* Ti2Au5As2 in Pc: r2SCAN+rVV10 total magnetic moment per atom 0.0 μB per atom
* Sr<sub>3</sub>NiO<sub>5</sub> in P-1, triclinic: r2SCAN+U total magnetic moment per atom 0.0 μB per atom
* Ru2SiO6 in R-3: r2SCAN total magnetic moment per atom 0.0 μB per atom
* Sr<sub>2</sub>YPSe<sub>6</sub> in P-1, triclinic: r2SCAN total magnetic moment per atom 0.0 μB per atom
* Ti<sub>3</sub>Ag<sub>2</sub>Ge<sub>3</sub> in P1, triclinic: r2SCAN total magnetic moment per atom 0.0 μB per atom
* GaRuO<sub>4</sub> in Cmmm, orthorhombic: r2SCAN total magnetic moment per atom 0.0 μB per atom
* KCu<sub>2</sub>O<sub>2</sub> in Cmcm, orthorhombic: r2SCAN+U (remark: the magnetic order is undecided) total magnetic moment per atom 0.2 μB per atom
* NaAsSe2 in Pc: r2SCAN+rVV10 total magnetic moment per atom 0.0 μB per atom
* Gd<sub>2</sub>PdAuSe<sub>5</sub> in P2<sub>1</sub>/c, monoclinic: r2SCAN+rVV10 (remark: the magnetic order is undecided) total magnetic moment per atom 0.0 μB per atom
* CrOsO<sub>4</sub> in P2/c, monoclinic: r2SCAN+U total magnetic moment per atom 0.0 μB per atom
* MgMoO in P4/nmm, tetragonal: r2SCAN (remark: the magnetic order is undecided) total magnetic moment per atom 0.0 μB per atom
* Sr<sub>2</sub>Cu<sub>2</sub>Tc<sub>2</sub>O<sub>7</sub> in P1, triclinic: r2SCAN+U total magnetic moment per atom 0.0 μB per atom